Simulation summary

Bi3Sb2Te (#164)
functional: GGA-PBEsol
formation energy: -0.03 eV/atom

CoNi3S4 (P-43m)
functional: BEEF-vdW
net magnetic moment μ: 0.19 μ_B/atom

Rb3LuCl6 (R-3)
functional: r²SCAN+D3(BJ)-ATM
formation energy: -2.47 eV/atom

SrBaBr2 (R-3m), on the lattice of SrCaBr2
functional: HSE
computed band gap: 0.00 eV

WK2OCl5 (#107), constrained to the Rb2WOCl5 lattice
functional: GGA-PBEsol
remark: without LO-TO splitting
maximum zone-center phonon frequency (no LO-TO splitting): 950 1/cm

InRhPdZn (F-43m)
functional: WC
formation energy: -0.45 eV/atom

MoSnS4 (#6)
functional: optB88-vdW
lowest q = 0 optical phonon frequency ν_opt (minus sign if imaginary): 49.89 1/cm

AlGaZr6 (#187)
functional: GGA-PBEsol
density of states within about 0.2 eV of the Fermi energy: 0.840 states/eV per atom
G_VRH: 44.93 GPa
E_VRH: 118.2 GPa
C11: 161.2 GPa
C12: 93.14 GPa
C13: 66.49 GPa

Ag2Ca2SeTeF2 (#99)
functional: HSE
computed band gap: 1.68 eV

H2InI5 (#1)
functional: r²SCAN+D4
formation energy: -0.50 eV/atom

Ga2Al2Cr (#69)
functional: DFT-LDA
highest zone-center phonon frequency of the computed cell: 438.1 1/cm
G_VRH: 76.10 GPa
E_VRH: 183.3 GPa
ν_VRH: 0.204
polycrystalline longitudinal elastic wave velocity v_l: 6.559 km s⁻¹
shear sound speed (polycrystalline): 3.998 km s⁻¹

MgCd2HgS4 (Pm), +2.4% uniaxial strain along [001], other dimensions held
functional: GGA-PBEsol
remark: doubtful
relative permittivity ε_r (electronic contribution, averaged over directions): 6.304
polarization-averaged long-wavelength refractive index: 2.511

K2SbO3F (#107)
functional: HSE
CBM effective mass: 0.44 mₑ

AuPd2Sc3 (#123)
functional: MACE-MPA-0 (machine-learned potential)
remark: without LO-TO splitting
maximum zone-center phonon frequency (no LO-TO splitting): 187 1/cm

Ni3Ga (Pm-3m)
functional: AM05
mean atomic volume: 10.9 A^3/atom

LiCdPTe4 (I-4)
functional: GGA-PBEsol
remark: doubtful
relative permittivity ε_r (electronic contribution, averaged over directions): 8.976
polarization-averaged long-wavelength refractive index: 2.996